{"compound": "Ca2GaBiAs", "space_group": "P2_1/m", "method": "r2SCAN+rVV10", "optical reflectivity R at 450 nm [%]": 38, "optical reflectivity R at 550 nm [%]": 35, "optical reflectivity R at 633 nm [%]": 38, "optical reflectivity R at 650 nm [%]": 39}
{"compound": "CaMgIrGe2", "space_group": "I-4m2", "method": "DFT-r2SCAN", "optical reflectivity R at 450 nm [%]": 41, "optical reflectivity R at 550 nm [%]": 44, "optical reflectivity R at 633 nm [%]": 41, "optical reflectivity R at 650 nm [%]": 41}
{"compound": "alpha-ZrSi", "space_group": "Pnma", "method": "DFT-r2SCAN", "optical reflectivity R at 450 nm [%]": 44, "optical reflectivity R at 550 nm [%]": 48, "optical reflectivity R at 633 nm [%]": 52, "optical reflectivity R at 650 nm [%]": 53}
{"compound": "Sc3Cu8In", "space_group": "P3m1", "method": "DFT-r2SCAN", "optical reflectivity R at 450 nm [%]": 53, "optical reflectivity R at 550 nm [%]": 57, "optical reflectivity R at 633 nm [%]": 59, "optical reflectivity R at 650 nm [%]": 60}